DFT results

Within PBEsol ΔSCF on r2SCAN+rVV10 geometries, a Zn atom (bonded to 2 Cl, and to 2 O of the surface) of intact adsorbed ZnCl2 on am-InGaZnO4 with a surface OH concentration of 6.9 per nm² (surface coverage 0.86 nm⁻²) (remark: its lab check passed, but had no case like this; one small patch, and a learned potential made the glass; the surface is metastable, as it has a lower form; a bond of the surface opens) is found to have a core-level Zn 2p3/2 binding-energy shift (relative to the substrate's own line) of 1.14 eV.